Task: estimate the LDA result for InBSF₄ (space group F4̄3m).
Answer: energy of formation -2.07 eV per atom

Q: What does PBE give for Cd₃ZnSe₂Te₂ (space group Cm) (uniaxial [001] strain of -1%)?
A: The mean electron mass is 0.05 electron masses.

Task: estimate the optB88-vdW result for MoSSe (space group P3m1).
Answer: elastic constant C44 13.67 GPa and Poisson's ratio (Hill average) 0.244

Q: What does PBEsol give for NiCu2Al6 (space group P-3m1)?
A: The energy of formation is -0.28 eV per atom.

Q: What does LAK give for BaSrW2O8 (space group I-4) (+1.5% biaxial strain in the (001) plane)?
A: The energy relative to the unstrained cell is 2.240 meV/atom and the mean in-plane stress, positive in tension is 1.784 GPa.

Task: estimate the HSE03 result for Tl5Cl4I (space group P4/mmm).
Answer: computed band gap 2.73 eV

Q: What does PET-MAD-S 1.6 (machine-learned potential) give for NiAs-type TiAs (space group P6₃/mmc) (+1.6% biaxial (0001) strain at constant perpendicular cell length)?
A: The lowest optical phonon at the zone centre (negative if imaginary) is 181.8 cm⁻¹.

Task: estimate the r2SCAN result for TiSi₃O₈ (space group C2/m).
Answer: lowest optical phonon at the zone centre (negative if imaginary) 144.0 cm⁻¹, mean electronic relative permittivity 4.200 and long-wavelength refractive index (mean over directions) 2.049

Q: What does PBE give for Sc3InN4 (space group Pm-3m) (-2.4% biaxial strain in the (001) plane, other dimensions held)?
A: The lowest optical phonon at the zone centre (negative if imaginary) is 154.1 cm⁻¹.

Q: What does optB88-vdW give for B₄N₃P (space group Cm) (+1.5% biaxial (001) strain at constant perpendicular cell length)?
A: The hole mass (harmonic mean over directions) is 0.383 m_e.

Task: estimate the LDA result for Cd2ZnCl6 (space group C2/m) (-0.8% biaxial strain in the (010) plane).
Answer: energy relative to the unstrained cell 0.515 meV/atom and mean in-plane stress, positive in tension -0.486 GPa

Task: estimate the PBE+D3(BJ) result for a sheet of Sb.
Answer: mean in-plane Young's modulus of the sheet 38.80 N/m

Q: What does PBEsol give for K₂SbNbO₆ (space group Pmm2) (biaxial ε_∥ = -2%, (100) plane) (remark: doubtful)?
A: The hole mass (harmonic mean over directions) is 1.183 m_e.

Q: What does PET-OMat-S (machine-learned potential) give for Cu₂PtNi (space group Cmmm)?
A: The lowest optical phonon at the zone centre (negative if imaginary) is 83.23 cm⁻¹.

Task: estimate the PBEsol result for Mn2FeNi (space group P4/mmm) (+1.5% biaxial strain in the (100) plane) (remark: doubtful).
Answer: volume 10.4 Å³ per atom

Task: estimate the MACE-MPA-0 (machine-learned potential) result for Ba2AsVO6 (space group Amm2).
Answer: volume 17.5 Å³ per atom